First-principles data

At the r2SCAN molecular dynamics level, a recoiling Mg atom in MgO (space group Fm-3m) (bonded to 6 O, 184-atom cell at 0 K, kicked along [-0.1 0.11 -1], 8° from pointing at a bonded neighbour, on a line that passes 0.3 Å from the O atom 2.1 Å ahead) (remark: this method missed its lab check in oxides) shows a minimum recoil energy to leave any persistent lattice defect of 93.0 eV and a threshold displacement energy for Frenkel pair formation (not necessarily involving the struck atom) of 93.0 eV.

According to r2SCAN molecular dynamics, a knocked-on silicon atom in ordered Si$_{0.5}$Ge$_{0.5}$ (space group F$\bar{4}$3m) (PKA bonded to 4 Ge, 144-atom supercell, 0 K, recoil along [0.27 -0.77 1], 48° from the direction to a bonded neighbor, impact parameter 1.0 Å relative to the Si atom 3.8 Å ahead) (remark: not checked against measurements) has a minimum recoil energy to leave any persistent lattice defect of 11.4 eV and a threshold displacement energy for Frenkel pair formation (not necessarily involving the struck atom) of 11.4 eV.

At the r2SCAN molecular dynamics level, a knocked-on carbon atom in carborundum (space group F$\bar{4}$3m) (primary knock-on atom with 4 bonds to silicon, 0 K simulation cell of 184 atoms, launched roughly 3° off [110] and 33° from head-on toward a bonded neighbor, launch line passing 0.2 Å from the carbon atom 3.1 Å ahead) (remark: not checked against measurements) shows a minimum recoil energy to leave any persistent lattice defect of 23.7 eV and a threshold displacement energy for Frenkel pair formation (not necessarily involving the struck atom) of 26.0 eV.

According to r2SCAN molecular dynamics, a knocked-on nitrogen atom in trisilicon tetranitride (β-Si$_3$N$_4$ structure type, [-0.17 -0.01 0.19 -1] recoil from a site on a threefold rotation axis with 3-fold silicon coordination, directed 70° away from a bonded neighbour, nitrogen atom 3.8 Å ahead lying 1.2 Å off the initial line of flight, 182-atom supercell at 0 K) (remark: not checked against measurements) has a minimum recoil energy to leave any persistent lattice defect of 15.0 eV and a threshold displacement energy for Frenkel pair formation (not necessarily involving the struck atom) of 15.0 eV.